First-principles data

| Formula | Symmetry | System | Theory | Remark | Result |
|---|---|---|---|---|---|
| bare Mo(110) slab | - | reaction Mo(NtBu)2(NMe2)2 → Mo(NtBu)2(NMe2)* + NMe2* (Mo(NtBu)2(NMe2)2 = bis(tert-butylimido)bis(dimethylamido)molybdenum) at a full inhibitor layer of butylphosphonic acid (bound by BuPO3H2 → PC4H10O3* + ½ H2; 5.9 per nm²), less one molecule per cell,, 1.54 nm² cell | optB88-vdW//r2SCAN+rVV10 | not checked against measurements; a surface atom is drawn up, over an unknown barrier; its electronic state is in doubt; the inhibitors move aside, over an unknown barrier; the reference layer relaxed to a lower form; the top may be a constrained point on the way into the layer | ETS relative to the separated reactants 7.60 eV; shift of the transition-state energy by the inhibitor, inhibited less uninhibited surface, each at its best site 11.63 eV |
| Si–H bond cleavage in Si(SiH3)F2-H (Si cluster model) by H2O in aqueous solution | - | 3 further explicit waters, in pure water, associative path | LC-ωPBE-D3(BJ)/SMD//B3LYP-D4 | this method missed its lab check | overall free-energy barrier ΔG‡ (25 °C, largest climb from the reactants or any earlier minimum) 64.8 kJ mol⁻¹; log10 of the reaction rate per bond in 1/s from the Eyring equation for pure water at 25 °C 1.4 |
| Si2N2O on Si(001) | - | Si dangling bond (backed by three Si, a centre of the Pb family) near the interface, 0.8 Å into the Si from interface 1, total charge 0, reaction: Si• + HF → Si-F + H | LC-ωPBE | one path at one site in one model; the released atom ends up bonded, not free; an end point may not be fully relaxed; the path dips below its start; not checked against measurements | activation energy of the forward reaction 0.94 eV; reaction energy -1.20 eV |
| the gas-phase dissociative ionization e⁻ + MoCp2F → MoCpF⁺ + Cp + 2 e⁻ | - | - | r2SCAN-D4//ωB97X-D3(BJ) | not checked against measurements | thermochemical onset at 0 K 9.82 eV |
| baddeleyite-type hafnium(IV) oxide | - | substitutional lanthanum on the hafnium site neighboring an oxygen-site vacancy, on the O site with 3 Hf neighbours at a mean 2.08 Å, net spin 1 μB at charge 0 and 0 μB at charge -1 | DD-r2SCAN | the host also self-traps holes; such values missed their lab check | vertical emission energy for recombination of a valence band hole with the defect in charge state -1 4.14 eV; vertical photoionization energy for hole emission from charge state 0 6.05 eV |
| otherwise H-passivated Si(110) surface | - | reaction H2O(g) → OH* + H* (dissociative adsorption) at two bonded surface atoms (bare Si and bare Si), 1.25 nm² cell | r2SCAN+rVV10 | - | d(O-Si) of the new bond, product 1.66 Å; d(H-Si) of the new bond, product 1.50 Å |
| the gas-phase oxidative addition Co(CH2CHCH2)(CO)2 + H2O → CoH(CH2CHCH2)(OH)(CO)2 | - | - | transition-state theory with Eckart tunneling on PW6B95-D3(BJ)//ωB97X-D3(BJ) | the same calculation in ωB97M-V missed its lab check on rates; may be far slower at low pressure | base-10 logarithm of the limiting high-pressure rate constant k∞ in cm³ molecule⁻¹ s⁻¹ at 100 °C -36.0; base-10 logarithm of the limiting high-pressure rate constant k∞ in cm³ molecule⁻¹ s⁻¹ at 200 °C -31.3; base-10 logarithm of the limiting high-pressure rate constant k∞ in cm³ molecule⁻¹ s⁻¹ at 300 °C -28.1; base-10 logarithm of the limiting high-pressure rate constant k∞ in cm³ molecule⁻¹ s⁻¹ at 400 °C -25.9 |
| the Si adatom on Ru/Si-terminated Pnma Ru2Si(010) | - | ideal cut | r2SCAN | this method missed its lab check on pure metals' adatoms; this ideal face wouldn't be stable in equilibrium | migration barrier parallel to [100] 0.61 eV; hopping barrier across [100] 1.58 eV |
| a-In–Ga–Zn–O with cation ratio In:Ga:Zn = 5:1:6 | - | In atom (with a share of the trapped electrons; neighbours O at 2.09, 2.12, 2.19 and 2.25 Å; nearest metal Zn at 3.02 Å; 2.27 Å from the defect) at an O vacancy (charge 0; the missing O was bonded to 2 In and 2 Zn; nearest metals Zn at 2.1 Å, In at 2.3 Å, Zn at 2.3 Å, In at 2.5 Å and Zn at 2.9 Å) | HSE06 on r2SCAN geometries | such values missed their lab check, which had only other elements; a learned potential made the glass; it may ionize in a larger cell | C_Q(¹¹⁵In) 211 MHz; asymmetry parameter η of the electric field gradient tensor 0.77 |
| TiAl (titanium monoaluminide) | P4/mmm | (001) surface plane, L10 structure, 16.2 Å slab, relaxed in the 1×1 cell, cut between atomic planes 2.03 Å apart, with Ti outermost on one side and Al on the other | r2SCAN | r2SCAN probably overstates the clean faces' magnetism | work function (on the side cut with Ti outermost) 4.21 eV; work function (on the side cut with Al outermost) 4.11 eV |
| a free-standing (001) film of 4 cation layers cut from anatase (I41/amd) TiO2 | - | bare | r2SCAN+rVV10 | not checked against measurements | mean effective coordination number CN_eff for cation plane 1 from the top surface and its counterpart from the bottom surface 4.2; mean effective coordination number CN_eff for cation plane 2 from the top surface and its counterpart from the bottom surface 6.0 |
| B-doped wurtzite AlN with B on 4.17% of cation sites | - | (0001) film at -3% biaxial strain, one quasi-random Al46B2N48 cell | PBEsol | not checked against measurements | cell length a 2.998 Å; lattice constant c 5.033 Å |
| aqueous cleavage of the Si-H bond of Si(SiH3)(CH3)(OH)-H (a cluster model of silicon with carbon) by HF2⁻ | - | 3 further explicit waters, etchant at 1 mol/L, associative path | ωB97M-V/SMD//B3LYP-D4 | this method missed its lab check | Eel(reactant complex) − Eel(separated reactants) -34.1 kJ mol⁻¹; electronic energy of the first saddle point (Si–F bond making with 2 H transfers) relative to the separated-reactant asymptote 4.4 kJ mol⁻¹; electronic energy of the adduct intermediate relative to the separated reactants -12.8 kJ mol⁻¹; E_elec of the Si–H cleavage/H-transfer transition state TS2 relative to the sum of the isolated reactant energies 5.7 kJ mol⁻¹; ΔEel(separated reactants → product complex) -111.4 kJ mol⁻¹ |
| zincblende Ge0.5Si0.5 | - | substitutional copper on the germanium site, ordered model, charge -1, no free-carrier scattering, 1e20 defects/cm³ | r2SCAN + T-matrix and Boltzmann transport | this method missed its lab check on dopants that give free carriers; rough, as its electronic state depends on the k-points; the real, disordered material conducts heat much less well; sensitive to a small gap between the defect's levels | average phonon-defect scattering rate at 0.5 THz 0.27 ns⁻¹; average phonon-defect scattering rate at 1 THz 7.3 ns⁻¹; average phonon-defect scattering rate at 1.5 THz 120 ns⁻¹; average phonon-defect scattering rate at 2 THz 220 ns⁻¹; average phonon-defect scattering rate at 3 THz 79 ns⁻¹; average phonon-defect scattering rate at 4 THz 67 ns⁻¹ |
| gaseous Ge2H6 | - | name: digermane | B2GP-PLYP-D3(BJ)//ωB97X-D3(BJ) | - | vertical IE 10.30 eV |
| interface of hexagonal close-packed ruthenium (0001) with face-centered cubic rhodium (111) | - | the lowest in energy of 3 small samples, listed from the bottom up, strained by up to 0.3%, close-packed rows parallel, with about 25% of the atoms exchanged at random between the two interfacial planes | PBEsol + Landauer transport | the same calculation in r2SCAN missed its lab check on sharp joins of pure metals; the mixing is imposed, and needn't be stable | specific resistance 0.306 fΩ m²; mean reflection coefficient for electrons arriving from the bottom Ru layer 28.8 %; mean electron reflectivity seen from the upper Rh 44.9 %; ballistic Landauer conductance per unit area 1.203 ×10¹⁵ S/m² |
| model 2 of the amorphous SiO2/amorphous InGaZnO4 heterostructure | - | Zn atom (bonded to 5 O at 1.96 to 2.21 Å; 5.1 Å into the amorphous InGaZnO4 from the interface) in a stack | HSE06 ΔSCF | atoms' shifts narrowly missed their lab check; one small model of the interface | ΔEB(Zn 2p) referenced to the average line position inside the a-InGaZnO4 layer -0.19 eV |
| beta-trisilicon tetranitride | - | substitutional carbon on the silicon site neighboring substitutional phosphorus on the silicon site, in its lowest form at each charge | r2SCAN | not checked against measurements | (0/-) level relative to the valence band maximum 3.22 eV; pressure derivative of the (0/-1) level position above the valence-band maximum 13 meV/GPa; pressure coefficient of the depth of the (0/-1) charge transition level below the conduction band edge 1 meV/GPa |
| layer of adsorbed CHC on Si/Ti-terminated C54-phase TiSi2(131) (lattice parameters a < b < c) | - | 1.11 nm² cell | rev-vdW-DF2 | - | work function of the adsorbate-covered surface at 4.5 per nm² 4.33 eV; mean net charge per adsorbate from Bader analysis, coverage 4.5 per nm² -1.87 e; work function of the adsorbate-covered surface at 5.4 per nm² 4.32 eV; mean net charge per adsorbate from Bader analysis, coverage 5.4 per nm² -1.83 e |
| amorphous In-Ga mixed oxide with a molar In-to-Ga ratio of 1:1 | - | In atom (bonded to 5 O; 3.75 Å from the defect) at an O vacancy holding one H (charge +1; as H on metal; the missing O was bonded to 4 In; nearest metals In at 2.2 Å, In at 2.3 Å, In at 2.4 Å, In at 2.5 Å and In at 3.7 Å) | HSE06 on r2SCAN geometries | such values missed their lab check, which had only other elements; a learned potential made the glass | C_Q(¹¹⁵In) -167 MHz |
| the gas-phase dissociative electron attachment e⁻ + AlMe2(GeH3) → AlMe2 + GeH3⁻ | - | - | r2SCAN-D4//ωB97X-D3(BJ) | not checked against measurements | thermochemical onset at 0 K 1.25 eV |
| amorphous In-Ga-Zn oxide (In:Ga:Zn = 10:1:1) | - | O atom (bonded to 3 In; 3.22 Å from the defect) at an O vacancy holding one H (charge +1; as H on metal; the missing O was bonded to 3 In and 1 Zn; nearest metals In at 2.1 Å, In at 2.2 Å, Zn at 2.4 Å, In at 2.8 Å and In at 3.4 Å) | LAK on r2SCAN geometries | such values missed their lab check; a learned potential made the glass | ¹⁷O C_Q -3.08 MHz |
| a regular Hf-O bond near the interface of amorphous HfO2 on amorphous In2O3 | - | 2.0 Å into the amorphous HfO2 from interface 1, total charge 0, reaction: Hf-O + H2 → Hf-H + H-O | r2SCAN | one path at one site in one model; an end point may not be fully relaxed; not checked against measurements | initial-state energy relative to the isolated neutral site and gas-phase H2 0.49 eV; transition-state energy relative to the isolated neutral site and gas-phase H2 1.84 eV |
| a-In–Ga–Zn–O with cation ratio In:Ga:Zn = 2:1:3 | - | O atom (neighbours Zn at 2.01 Å (which has 4 O), In at 2.18 Å (4 O), In at 2.22 Å (5 O), In at 2.25 Å (6 O); 3.3 Å from the defect) at an O vacancy (charge +1; the missing O was bonded to 2 In and 2 Zn; nearest metals Zn at 2.0 Å, In at 2.1 Å, In at 2.4 Å, Zn at 2.8 Å and In at 3.4 Å) | LAK on r2SCAN geometries | a learned potential made the glass; it may ionize in a larger cell; this form is never the stable one in HSE06 | local s spin magnetization inside the PAW sphere 0.012 electrons; p-projected spin density integrated over the atomic PAW sphere 0.060 electrons |
| amorphous SiOCN network in which 11% of the atoms are hydrogen (simulation cell Si40O40N18C10H14) | - | reaction Si-C + H2O → Si-OH + H-C of one molecule with one Si-C bond, at one 1.88 Å bond picked as typical, with the attacked Si bonded to 2 O, 1 N and 1 C, and the leaving C to 4 Si at angles of 105°, 111° and 122° to the bond | r2SCAN+rVV10 | barely checked against measurements; the glass is a bond-switching model; probably about 0.2 eV too low, to judge by coupled cluster on molecules | energy of the activated complex relative to the free gas and the bare glass 1.58 eV; transition-state energy above the molecule's lowest state beside the bond 2.01 eV |
| β-gallium sesquioxide | C2/m | vacancy-assisted diffusion of substitutional tin on gallium sites, path: the lowest for long-range travel along one line, charge -2 | r2SCAN | depends on the cell's size; not checked against measurements | ΔP_min, lowest principal value of the transition-state elastic dipole tensor less the orientational average of the ground-state one (P > 0 for expansion) -6.0 eV; intermediate principal component of the activation elastic dipole, saddle point minus orientation-averaged ground state (positive if it expands the crystal) 3.1 eV; largest principal value of the saddle-point elastic dipole tensor relative to the orientationally averaged ground-state dipole tensor (positive for lattice expansion) 15.1 eV |
| InGaZnO4 (indium gallium zinc oxide) | P2/m | oxygen-site vacancy neighboring hydrogen in an interstitial position, with its cations ordered, on the O site with 1 Ga + 3 In neighbours at a mean 2.15 Å, net spin 0 μB at charge +3 and 1 μB at charge +2, in a metastable form at charge +2 | HISS | one charge is never the lowest (negative U); the pair isn't bound at some charges; an unsure charge correction; from an extrapolated curve; such barriers missed their lab check, and real ones can be far lower | classical electron trapping barrier from configuration-coordinate potential energy curves, defect charge +3 before capture 0.01 eV; electron capture barrier from Marcus theory (initial charge state +3) 0.02 eV; Marcus barrier for hole capture in charge state +2 1.36 eV |
| LiTaO3 | R3c | LiNbO3-type structure, in tension along [10-1-1], other stresses relaxed | r2SCAN | - | ΔV/V0 at 10% tensile strain 6.1 %; ΔV/V0 at 12.5% tensile strain 8.4 % |
| single-silanol-terminated (101) surface of α-cristobalite SiO2 with a hydroxyl density of 4.9 nm⁻² | - | etch step (*O)3SiF + H2(g) → (*O)2SiHF + *OH (H2 breaking the Si-O back bond), 1.63 nm² cell | r2SCAN+rVV10 | this method missed its lab check on barriers | activation energy from the adsorbed state 2.52 eV; TS energy relative to isolated reactants 2.45 eV; activation energy of the reverse reaction 1.03 eV |
| acetic acid adsorbed on Ir(111), with a quarter layer of O in fcc hollows (2×2) | - | coverage 0.98 per nm², intact | vdW-DF2 | not checked against measurements; at best metastable, as a reacted form is lower in r2SCAN+rVV10 | adsorption energy (negative if bound) -0.75 eV |
| gas-phase reaction Sc(OSiMe3)3 → Sc(OSiMe3)2 + OSiMe3 | - | - | ωB97M(2)//PBE0-D3(BJ) | not checked against measurements | bond dissociation enthalpy at 298 K 551.8 kJ mol⁻¹ |
| adsorption structure of HfCl4 on bare, non-hydroxylated β-Mo2N(001) | - | coverage 0.69 per nm², intact | r2SCAN+rVV10 | the surface is metastable, as it has a lower form | energy cost of deforming the surface to its adsorbed geometry 0.55 eV; energy cost of distorting the adsorbate from its free geometry to its adsorbed geometry 2.93 eV; interaction energy of adsorbate and substrate frozen in their adsorbed geometries -7.55 eV; dispersion component of the adsorption energy from the nonlocal correlation functional -0.81 eV; ΔZPE_ads 0.03 eV; highest adsorbate harmonic frequency 299 1/cm |